Computed values

According to optB86b-vdW, rhombohedral ordered Mg0.4Hg0.6S (R-3m) has a formation energy of -0.68 eV/atom.